DFT results

Calculations on an ultrathin sheet of Ge2Si3C5 (Imm2, no. 44) (2 layers thick) with DFT (LDA) (remark: doubtful) yield a vacuum work function of 4.61 eV.